DFT results

When cubic Laves phase Co2Nb is calculated with HSE12, the bulk elastic modulus is 249 GPa.
We ran r2SCAN+rVV10 on SbI3 (P-31m) and found that its bulk elastic modulus is 12 GPa.